Calculated properties

formula	case	theory	remark	result
InGaZnO4 (amorphous)	O atom (neighbours Zn at 1.87 Å (which has 4 O), Zn at 1.87 Å (3 O), In at 2.05 Å (5 O); 2.54 Å from the defect) at an O vacancy (charge +2; the missing O was bonded to 1 In, 1 Ga and 1 Zn; nearest metals In at 2.1 Å, Zn at 2.2 Å, Ga at 2.4 Å, Zn at 2.9 Å and Zn at 3.0 Å), 1 eV smearing, energy calibration from the experimental ZnO peak position	LAK with a full core hole on r2SCAN geometries	such values missed their lab check; a learned potential made the glass	O K-edge onset energy (σ = 0.25 Mb) 531.41 eV; centre of gravity of the oxygen K-edge X-ray absorption spectrum over 528–548 eV 538.66 eV; O K-edge XANES peak energy (peak 1 of 2) 535.3 eV; position of the 2nd of 2 oxygen K-edge absorption peaks 539.7 eV
a-In–Ga–Zn–O with cation ratio In:Ga:Zn = 3:1:1	O atom (neighbours Ga at 1.92 Å (which has 4 O), Zn at 1.99 Å (4 O), In at 2.15 Å (5 O), In at 2.48 Å (6 O); 2.55 Å from the defect) at an O vacancy (charge 0; the missing O was bonded to 2 In, 1 Ga and 1 Zn; nearest metals In at 1.4 Å, Ga at 1.7 Å, Zn at 2.5 Å, In at 2.5 Å and In at 3.7 Å), 1 eV smearing, energy calibration from the experimental ZnO peak position	LAK with a full core hole on r2SCAN geometries	such values missed their lab check; a learned potential made the glass	O K-edge onset energy (σ = 0.25 Mb) 532.03 eV; centre of gravity of the oxygen K-edge X-ray absorption spectrum over 528–548 eV 538.37 eV; O K-edge XANES peak energy (peak 1 of 3) 533.8 eV; position of the 2nd of 3 oxygen K-edge absorption peaks 537.5 eV; energy position of peak 3 of 3 in the O K-edge absorption spectrum 542.8 eV
In2O3 (amorphous)	O atom (neighbours In at 2.09 Å (which has 6 O), In at 2.14 Å (5 O), In at 2.17 Å (6 O), In at 2.20 Å (5 O); 3.01 Å from the defect) at an O vacancy (charge 0; the missing O was bonded to 4 In; nearest metals In at 1.6 Å, In at 1.8 Å, In at 2.2 Å, In at 2.5 Å and In at 3.6 Å), 1 eV smearing, energy calibration from the experimental ZnO peak position	r2SCAN with a full core hole	such values missed their lab check; a learned potential made the glass	O K-edge onset energy (σ = 0.25 Mb) 531.53 eV; centre of gravity of the oxygen K-edge X-ray absorption spectrum over 528–548 eV 538.59 eV; O K-edge XANES peak energy (peak 1 of 3) 533.6 eV; position of the 2nd of 3 oxygen K-edge absorption peaks 538.5 eV; energy position of peak 3 of 3 in the O K-edge absorption spectrum 545.7 eV
a-In–Ga–Zn–O with cation ratio In:Ga:Zn = 1:3:2	O atom (neighbours Ga at 1.85 Å (which has 4 O), Zn at 1.92 Å (4 O), Zn at 1.93 Å (4 O)), defect-free, melt-quenched sample 2, broadened by 1 eV, energy scale aligned to the experimental peak of ZnO	r2SCAN with a full core hole	such values missed their lab check; a learned potential made the glass	O K-edge onset energy (σ = 0.25 Mb) 531.89 eV; centre of gravity of the oxygen K-edge X-ray absorption spectrum over 528–548 eV 538.69 eV; O K-edge XANES peak energy (peak 1 of 2) 534.3 eV; position of the 2nd of 2 oxygen K-edge absorption peaks 543.5 eV
a-In–Ga–Zn–O with cation ratio In:Ga:Zn = 1:1:4	O atom (neighbours Zn at 1.95 Å (which has 5 O), Zn at 2.02 Å (4 O), Zn at 2.05 Å (4 O), In at 2.09 Å (5 O)), defect-free, melt-quenched sample 3, broadened by 1 eV, energy scale aligned to the experimental peak of ZnO	LAK with a full core hole on r2SCAN geometries	such values missed their lab check; a learned potential made the glass	O K-edge onset energy (σ = 0.25 Mb) 531.85 eV; centre of gravity of the oxygen K-edge X-ray absorption spectrum over 528–548 eV 538.57 eV; O K-edge XANES peak energy (peak 1 of 2) 535.1 eV; position of the 2nd of 2 oxygen K-edge absorption peaks 542.0 eV
a-In-Ga-O (cation ratio In:Ga = 1:1)	O atom (neighbours Ga at 1.81 Å (which has 4 O), In at 2.11 Å (6 O), In at 2.16 Å (6 O)), quenched sample #2, defects: none, rearranged to lower energy, broadening: 1 eV, energy calibration: measured ZnO peak	r2SCAN with a full core hole	such values missed their lab check; a learned potential made the glass	O K-edge onset energy (σ = 0.25 Mb) 531.74 eV; centre of gravity of the oxygen K-edge X-ray absorption spectrum over 528–548 eV 538.35 eV; O K-edge XANES peak energy (peak 1 of 2) 533.7 eV; position of the 2nd of 2 oxygen K-edge absorption peaks 539.3 eV
a-In-Zn-O (cation ratio In:Zn = 1:3)	O atom (neighbours Zn at 1.96 Å (which has 4 O), In at 2.18 Å (6 O), In at 2.26 Å (6 O), In at 2.38 Å (6 O); 3.27 Å from the defect) at an O vacancy (charge 0; the missing O was bonded to 1 In and 3 Zn; nearest metals Zn at 1.8 Å, Zn at 1.8 Å, Zn at 1.8 Å, In at 2.2 Å and Zn at 3.1 Å), 1 eV smearing, energy calibration from the experimental ZnO peak position	LAK with a full core hole on r2SCAN geometries	such values missed their lab check; a learned potential made the glass; includes a lasting rearrangement of the glass	O K-edge onset energy (σ = 0.25 Mb) 531.02 eV; centre of gravity of the oxygen K-edge X-ray absorption spectrum over 528–548 eV 538.14 eV; O K-edge XANES peak energy (peak 1 of 2) 532.4 eV; position of the 2nd of 2 oxygen K-edge absorption peaks 537.8 eV
a-In–Ga–Zn–O with cation ratio In:Ga:Zn = 1:3:6	O atom (neighbours Ga at 1.78 Å (which has 4 O), Zn at 1.91 Å (4 O), In at 2.08 Å (6 O)), defect-free, melt-quenched sample 2, broadened by 1 eV, energy scale aligned to the experimental peak of ZnO	r2SCAN with half a core hole	such values missed their lab check; a learned potential made the glass	O K-edge onset energy (σ = 0.25 Mb) 531.97 eV; centre of gravity of the oxygen K-edge X-ray absorption spectrum over 528–548 eV 539.02 eV; O K-edge XANES peak energy (peak 1 of 2) 537.0 eV; position of the 2nd of 2 oxygen K-edge absorption peaks 540.8 eV